Simulation summary

crystal, space group, functional, energy of formation [eV per atom]
alpha-yttrium, -, DFT-PBE, 0.00
orthorhombic ZrCuGe, "Pnma, no. 62", DFT-r2SCAN, -0.64
tetragonal Re₁₀Ga₁₁Si₉, "P4, no. 75", DFT-r2SCAN, -0.29
Pd2Pt5Rh2Te8, Cm, r2SCAN+rVV10, -0.32